Calculated properties

formula, symmetry, functional, mean atomic volume [Å3/atom]
Y3Si5, P-62m, DFT (r2SCAN), 19.9
Ni4ScEr, F-43m, DFT (PBE), 14.4